Computed values

| Compound | System | Functional | Remark | Sn–O distance for the bond formed in the reaction, in the product [Å] |
|---|---|---|---|---|
| hydroxylated wurtzite ZnO(0001), with 5.6 bridging OH per nm² | reaction O-H* + Sn(OMe)4 → O-Sn(OMe)3* + MeOH (first ligand exchange), 1.08 nm² cell | r2SCAN+rVV10 | the polar slab has an unscreened field | 1.93 |
| hydroxylated HfO2 (monoclinic) (-111), 2.3 terminal + 2.3 bridging OH/nm^2 | reaction O-H* + Sn(NMe2)4 → O-Sn(NMe2)3* + HNMe2 (first ligand exchange), lateral cell area of 1.31 nm² | r2SCAN+rVV10 | - | 2.07 |
| hydroxylated β-Ga2O3(010) with 5.8 terminal and 5.8 bridging OH/nm² | reaction O-H* + SnCl4 → O-SnCl3* + HCl (first ligand exchange), lateral cell area of 1.37 nm² | r2SCAN+rVV10 | - | 1.98 |